{"formula": "Ta9AsTe17", "sg": "Cm, monoclinic", "xc": "r2SCAN+rVV10+SOC", "DOS near E_F (about ±0.4 eV) [states/eV per atom]": 0.374}
{"formula": "vacancy-ordered double perovskite K2TiCl6", "sg": "Fm-3m", "case": "(111) surface, 16.9 Å film", "xc": "TM", "ionization potential [eV]": 6.82}